formula  space group  case  method  remark  result
beta-Si3N4  P63/m  -  PBE  -  hole effective mass (harmonic mean over directions) 1.035 mₑ
YAlO3  I4/mcm  -  PBEsol  doubtful  hole effective mass (harmonic mean over directions) 0.969 mₑ
Cd2SnGeO6  R3  -  PBEsol  doubtful  hole effective mass (harmonic mean over directions) 2.446 mₑ
Hf2GeSiO8  I-4  -  r2SCAN  doubtful  hole effective mass (harmonic mean over directions) 1.477 mₑ
ordered In0.25Al0.75P  P3m1  +3% isotropic strain within the (11-20) plane  PBE  -  hole effective mass (harmonic mean over directions) 0.333 mₑ; E_strain 18.68 meV atom⁻¹; mean in-plane stress (negative in compression) 4.453 GPa
ordered In0.6Ga0.4P  I-4m2  uniaxial [100] strain of -1.2%  PBE  -  hole effective mass (harmonic mean over directions) 0.143 mₑ; E_strain 1.115 meV atom⁻¹; axial stress under uniaxial loading (tensile positive) -1.203 GPa
Pb2SbNbO6  Pmm2  -  PBE  doubtful  hole effective mass (harmonic mean over directions) 1.579 mₑ
PbZnNCl  P3m1  -3% isotropic strain within the (0001) plane  LDA  -  hole effective mass (harmonic mean over directions) 1.028 mₑ
ordered In0.5Ga1.5O3  Cm  +1.2% isotropic strain within the (100) plane  PBE  doubtful  hole effective mass (harmonic mean over directions) 0.611 mₑ
α-BaSnP2O8  -  uniaxial [001] strain of +0.8%  LDA  doubtful  hole effective mass (harmonic mean over directions) 2.323 mₑ
Ge2SiN4  Cc  -  PBEsol  doubtful  hole effective mass (harmonic mean over directions) 1.285 mₑ
SnSi6C7  I-4m2  -2% isotropic strain within the (001) plane  PBE  doubtful  hole effective mass (harmonic mean over directions) 0.762 mₑ
ScGaB2N4  P-42m  ε = +1.6% along [110], all other strain components zero  PBEsol  -  hole effective mass (harmonic mean over directions) 1.244 mₑ; E_strain 2.637 meV atom⁻¹; axial stress under uniaxial loading (tensile positive) 6.124 GPa
HfZrGe2O8  Pmmm  -  PBE  -  hole effective mass (harmonic mean over directions) 2.189 mₑ
RbKMg2F6  Fm-3m  -  PBEsol  doubtful  hole effective mass (harmonic mean over directions) 2.461 mₑ
Mg2CrSeO8  Amm2  lattice fixed to that of Mg2CrWO8  PBE  doubtful  hole effective mass (harmonic mean over directions) 2.186 mₑ
ScGaAlN3  I4mm  -3% isotropic strain within the (001) plane  PBEsol  -  hole effective mass (harmonic mean over directions) 0.260 mₑ; E_strain 22.50 meV atom⁻¹; mean in-plane stress (negative in compression) -12.81 GPa
W2MoO9  Cmmm  +1.5% [100]/[010] shear strain  PBE  doubtful  hole effective mass (harmonic mean over directions) 1.759 mₑ
defect chalcopyrite ZnGa2S4  -  +2% isotropic strain within the (001) plane  AM05  -  hole effective mass (harmonic mean over directions) 0.482 mₑ; E_strain 3.191 meV atom⁻¹; mean in-plane stress (negative in compression) 1.243 GPa
rock-salt MgSe  Fm-3m  -  PBE  -  hole effective mass (harmonic mean over directions) 0.347 mₑ
RbLiTa2O6  R32  under 20 GPa pressure  PBEsol  -  hole effective mass (harmonic mean over directions) 1.431 mₑ
Ga2Ge4O11  P-1  on the lattice of In2Ge4O11  rev-vdW-DF2  doubtful  hole effective mass (harmonic mean over directions) 3.563 mₑ
ordered W0.5Mo0.5Se2  -  2D sheet, under an in-plane biaxial strain of +3%  WC  doubtful  hole effective mass (harmonic mean over directions) 0.488 mₑ
ordered SnS1.75Se0.25  Cm  uniaxial [001] strain of +1%  PBE+D3(BJ)  doubtful  hole effective mass (harmonic mean over directions) 0.819 mₑ